According to PBE+D3(BJ), MgSO4 in Cmcm (+5.4% shear strain between [010] and [100]) has an electron effective mass of 0.49 m_e.
According to PBEsol, tantalum(V) oxide in Cmmm ((001) plane strained biaxially by +1.6%) (remark: doubtful) has an electron effective mass of 0.38 m_e.